formula; space group; system; functional; remark; result
Na2InAsIBr5; P1; -; PBEsol; doubtful; electron effective mass m* 0.89 m0
F6FeSr; R-3; -; r2SCAN; without LO-TO splitting; highest optical phonon frequency at Γ 575 1/cm
AlGaO8P2; C2; -; r2SCAN; -; average volume per atom 14 Å^3/atom
CaLuSe2; R-3m; -; BEEF-vdW; -; average volume per atom 25 Å^3/atom
BrIOSr2; Ima2; -1.5% isotropic strain within the (100) plane; PBEsol; -; "lowest optical-branch frequency at the BZ center (negative for an imaginary mode) 46.79 1/cm; average high-frequency dielectric constant 3.841; n_∞ (orientational average) 1.960"
CNTaV; P-6m2; -; MACE-MPA-0 (machine-learned potential); -; ΔE_f -0.6 eV/atom
Tl2PdHgBr6; C2/m; on the lattice of Tl2PdHgCl6; PBEsol; doubtful; "average high-frequency dielectric constant 7.703; n_∞ (orientational average) 2.776"
AgO4VZn; I-4; -; HSE06; -; ΔE_f -1.7 eV/atom
fergusonite LuNbO4; C2/c; [100] axis strained uniaxially by +1.6%; r2SCAN; -; "elastic strain energy 0.928 meV/atom; σ_uniaxial (tensile > 0) 1.392 GPa"
Al4As4GaN; I-4; -; HSE06; -; lowest optical-branch frequency at the BZ center (negative for an imaginary mode) 116.1 1/cm
Ge2O8SiSn; P-4; -; MACE-MPA-0 (machine-learned potential); -; "isotropic shear modulus μ (Hill approximation) 14.62 GPa; VRH Young's modulus 37.30 GPa; single-crystal elastic constant C11 60.62 GPa; single-crystal elastic constant C12 -7.85 GPa; single-crystal elastic constant C13 23.52 GPa; single-crystal elastic constant C33 62.97 GPa"
GeTe2Y3; P-3m1; -; rMS-RPBEl; -; ΔE_f -1.3 eV/atom
C4HfSn2Ti; P3m1; -3% biaxial (11-20) strain at constant perpendicular cell length; DD-RSH-CAM+SOC; -; calculated minimum direct band gap 2.051 eV
ordered Ge0.75Si0.25; P3m1; -2% isotropic strain within the (0001) plane; PET-OMat-S (machine-learned potential); -; "elastic strain energy 9.798 meV/atom; ⟨σ_∥⟩ (tension positive) -3.544 GPa"
RbCrS2; R3m; -2% biaxial strain in the (10-10) plane; PBEsol+SOC; -; "maximum spin magnetic moment on a single atom 2.936 Bohr magnetons; max. abs. orbital moment on a single atom 0.023 Bohr magnetons"
ordered GeI0.5Br1.5; P-3m1; -; rVV10; -; "isotropic shear modulus μ (Hill approximation) 10.03 GPa; VRH Young's modulus 25.78 GPa; single-crystal elastic constant C11 43.94 GPa; single-crystal elastic constant C12 13.45 GPa; single-crystal elastic constant C13 11.70 GPa; single-crystal elastic constant C33 25.45 GPa"